DFT results

When Co3MnSe8 [R-3] is calculated with r²SCAN, the total magnetic moment per atom is 0.67 Bohr magnetons per atom. When Co$_3$InGe$_2$ [#191] is calculated with r²SCAN, the total magnetic moment per atom is 0.00 Bohr magnetons per atom. We ran r²SCAN on TmPt$_3$Ag$_2$ [#160] (remark: 4f moments left out) and found that its total magnetic moment per atom is 0.00 Bohr magnetons per atom. When SrMgAsF [#129] is calculated with r²SCAN, the total magnetic moment per atom is 0.00 Bohr magnetons per atom. We ran GGA-PBE on NaAu [#227] and found that its total magnetic moment per atom is 0.00 Bohr magnetons per atom. When K$_2$Cd$_2$Te$_3$ [#44] is calculated with r²SCAN, the total magnetic moment per atom is 0.00 Bohr magnetons per atom. When MgNi3C [Pm-3m] is calculated with GGA-PBEsol, the total magnetic moment per atom is 0.00 Bohr magnetons per atom. We ran r²SCAN+rVV10 on Sr$_2$Bi$_5$O$_8$Cl$_3$ [#99] and found that its total magnetic moment per atom is 0.00 Bohr magnetons per atom. We ran r²SCAN+rVV10 on cesium ruthenium bromide (CsRuBr6) [R-3m] and found that its total magnetic moment per atom is 0.00 Bohr magnetons per atom. We ran GGA-PBE on Li$_2$PdTl [#216] and found that its total magnetic moment per atom is 0.00 Bohr magnetons per atom. When Na$_5$TlIn$_2$Ga$_2$ [#82] is calculated with r²SCAN, the total magnetic moment per atom is 0.00 Bohr magnetons per atom. We ran r²SCAN+rVV10 on TlBeF$_3$ [#11] and found that its total magnetic moment per atom is 0.00 Bohr magnetons per atom. When Li2(N3)Cl [P42/mmc] is calculated with GGA-PBE, the total magnetic moment per atom is 0.00 Bohr magnetons per atom. When wurtz-stannite Li$_2$CdGeO$_4$ is calculated with r²SCAN, the total magnetic moment per atom is 0.00 Bohr magnetons per atom. When CoB2O3F2 [Cm] is calculated with r²SCAN+rVV10, the total magnetic moment per atom is 0.00 Bohr magnetons per atom. When HgCr$_2$Se$_4$ [#227] is calculated with r²SCAN+rVV10, the total magnetic moment per atom is 0.86 Bohr magnetons per atom. Experiment gives HgCr2Se4 (Fd-3m) a saturation moment per atom of 0.806 μB (spinel).